formula, system, functional, remark, result
α-cristobalite SiO₂ (101) with silanol number α_OH = 4.9 nm⁻² (single silanols), "C atom (in a molecule with no bond to the surface; bonded to 3 H and C; one of 3 alike) of intact adsorbed B(OEt)3, coverage 0.61 per nm²", r²SCAN+rVV10, -, bond distance R(C–H) 1.09 Å; C–C bond length 1.51 Å; height above the topmost non-hydrogen atom of the adsorbate-free surface 1.8 Å
bare (010)-oriented β-Ga₂O₃ surface, "C atom (bonded to 3 H and N; one of 2 alike) of intact adsorbed SiMe3(NMe2), coverage 0.73 per nm²", r²SCAN+rVV10, "the surface is metastable, as it has a lower form", bond distance R(C–H) 1.09 Å; bond distance R(C–N) 1.49 Å; height above the topmost non-hydrogen atom of the adsorbate-free surface 2.4 Å